First-principles data

| formula | case | functional | remark | net Mo growth per cycle at 100 °C [atoms/nm²] | net Mo growth per cycle at 300 °C [atoms/nm²] |
|---|---|---|---|---|---|
| Mo thermal ALD on Mo(110) with MoOCl3 as the precursor and NH3 as the co-reactant | doses: 10 Pa for 2 s then 100 Pa for 10 s, with 5 s purges | a mean-field microkinetic model on RPBE//rev-vdW-DF2 (worse than guessing on published processes) | this model missed its lab check; saturation is unsure, as dense layers rebuild the surface; no growth of Mo; that may be false, as this functional puts deposition too far uphill | 0.00 | 0.00 |